r2SCAN+rVV10 predicts that wurtzite Al₀.₇₅Sc₀.₂₅N with Ca on 6.25% of the cation sites and compensating vacancies on 2.08% of the N sites (stress-free, one quasi-random Al33Sc12Ca3N47 cell) has a Q_Bader(Al), mean of 2.49 e, a Q_Bader(Sc), mean of 1.89 e, a Q_Bader(Ca), mean of 1.43 e and a Q_Bader(N), mean of -2.32 e.
B3LYP-D4/C-PCM gives the second reaction intermediate (IM2) in the aqueous-phase Ti–O scission of the TiO₂ model cluster Ti(OH)₃-OTi(OH)₃ by NH₃ (3 further explicit waters, etchant at 1 mol/L, a path on which the metal first binds the new group; at this point: with the bond whole and a new group other than water on the metal) a Ti(central)–O(leaving) bond length of 2.039 Å, a new-bond length d(Ti–N) of 2.215 Å and an angle of the new bond relative to the bond to the leaving group of 173 deg.